First-principles data

1. cubic RbCaCoH₆ in F4̄3m: r2SCAN magnetic moment 0.00 μB per atom
2. cubic Cu₃NiS₄ in P4̄3m: r2SCAN (remark: the magnetic order is undecided) magnetic moment 0.00 μB per atom
3. tetragonal RbNiO₂ in I4̄2d: r²SCAN+U magnetic moment 0.00 μB per atom
4. Sr2CoO3Cl in Pmmn: r2SCAN magnetic moment 0.00 μB per atom
5. Ca2Fe(CN)2 in C2/m: r2SCAN (remark: the magnetic order is undecided) magnetic moment 0.26 μB per atom
6. orthorhombic TaFeP in Pnma: PBEsol magnetic moment 0.00 μB per atom
7. tetragonal Cs₂MnCrCl₆ in I4/mmm: r²SCAN+rVV10 magnetic moment 0.00 μB per atom
8. rhombohedral MgCrV₂O₆ in R3: r2SCAN magnetic moment 0.00 μB per atom
9. orthorhombic YNiGe₂ in Immm: r2SCAN magnetic moment 0.00 μB per atom
10. monoclinic CoNiP₄ in P2₁/c: r2SCAN magnetic moment 0.00 μB per atom
11. rhombohedral SrAcAsTe in R3m: r2SCAN magnetic moment 0.00 μB per atom
12. cubic Mo₄Fe₂C in Fd3̄m: r2SCAN magnetic moment 0.60 μB per atom
13. orthorhombic PdIrF₇ in Imma: PBE magnetic moment 0.00 μB per atom
14. trigonal CsPb₃O₆ in P3̄1m: r2SCAN magnetic moment 0.00 μB per atom
15. monoclinic RbLiSiP₂ in P2₁/c: r²SCAN+rVV10 magnetic moment 0.00 μB per atom
16. orthorhombic Rb₂NiS₂ in Immm: r2SCAN magnetic moment 0.00 μB per atom
17. tetragonal Tl₂HgF₄ in I4/mmm: r²SCAN+rVV10 magnetic moment 0.00 μB per atom
18. tetragonal LiMnTe₂ in I4₁/amd: r2SCAN magnetic moment 1.00 μB per atom
19. tetragonal SmTl in I4₁/amd: PBE (remark: 4f moments left out) magnetic moment 0.00 μB per atom
20. tetragonal La₂CoAgSb₄ in P4/nmm: r2SCAN (remark: the magnetic order is undecided) magnetic moment 0.00 μB per atom
21. cubic perovskite CsTaO₃: r2SCAN magnetic moment 0.00 μB per atom
22. Ti₂SiC MAX phase: r2SCAN magnetic moment 0.00 μB per atom
23. orthorhombic NaAg₄GaO₄ in C222₁: r2SCAN magnetic moment 0.00 μB per atom
24. orthorhombic ordered Na₀.₅Li₀.₅AlSe₂ in Amm2: HSEsol magnetic moment 0.00 μB per atom